When TiNbRu₄Al₂ [R-3m, no. 166] is calculated with PET-OMat-S (machine-learned potential), the volume is 14.5 Å3/atom.